DFT results

With DFT-HSE06, we obtain for Nb on Hf's site next to interstitial F in monoclinic HfO2 (space group P21/c) (charge -1, spin 1/2, about C1 symmetry, nucleus: O with 2 Hf at 2.04 to 2.05 Å and 1 Nb at 2.09 Å, 2.09 Å from the atom with the most spin) a ¹⁷O principal hyperfine coupling constant (smallest in magnitude) of 4.51 MHz, a ¹⁷O principal hyperfine coupling constant (middle by magnitude) of 5.64 MHz, a ¹⁷O principal hyperfine coupling constant (largest in magnitude) of -6.53 MHz and a core-polarisation term of the isotropic ¹⁷O HFCC of 1.41 MHz.
With r²SCAN+rVV10, we obtain for the band of the Si-O stretch of OH bonded to Si (mixed with the bend of OH bonded to Si; Si-O stretch of O bonded to Hf and Si; the higher in wavenumber of 2 such; 2 modes per cell) at the reacting site before the step O-H* + (O)2Hf(C5H5)(NMe2)* → (O)3Hf(C5H5)* + HNMe2 (earlier: HfCp(NMe2)3 binds at O-H and loses NMe2 as HNMe2, then the grafted group loses NMe2 as HNMe2 to another O-H) on a-SiO₂ surface at a coverage of 4.1 OH/nm² (slab model with a cell area of 1.5 nm²) (remark: such values missed their lab check in r2SCAN+rVV10; one small patch, and a learned potential made the glass) a ν̃_harm of the band's lowest-wavenumber component of 973 cm^-1, a harmonic vibrational frequency of the band's highest mode of 993 cm^-1, a ν̃_harm (E ⊥ surface) of 987 cm^-1 and a harmonic IR band position for light polarized parallel to the surface of 981 cm^-1.